{"compound": "pristine (111) facet of Cu", "system": "ordered monolayer of the amine C6H7N (R-NH2 → RNH2*, R = phenyl), 4.55 molecules per square nanometre, with 2 in the computational cell", "method": "r²SCAN+rVV10 on rev-vdW-DF2 geometries", "remark": "not checked against measurements", "substrate work function before coating [eV]": 4.95}
{"compound": "pristine (110) facet of Mo", "system": "ordered monolayer of the carboxylic acid C19H38O2 (R-COOH → RCOO* + ½ H2, R = octadecyl), 3.58 molecules per square nanometre, with 1 in the computational cell", "method": "r²SCAN+rVV10 on rev-vdW-DF2 geometries", "remark": "not checked against measurements", "substrate work function before coating [eV]": 4.76}
{"compound": "bare Co(0001)", "system": "ordered monolayer of the alcohol C4H10O (R-OH → RO* + ½ H2, R = butyl), 5.44 molecules per nm², 2 per cell", "method": "optB88-vdW on rev-vdW-DF2 geometries", "remark": "not checked against measurements; noisy by about 0.05 eV", "substrate work function before coating [eV]": 5.22}
{"compound": "bare Ru(0001)", "system": "ordered monolayer of the carboxylic acid C12H24O2 (R-COOH → RCOO* + ½ H2, R = undecyl), 4.54 molecules per nm², 2 per cell", "method": "optB88-vdW on rev-vdW-DF2 geometries", "remark": "not checked against measurements; noisy by about 0.05 eV", "substrate work function before coating [eV]": 5.32}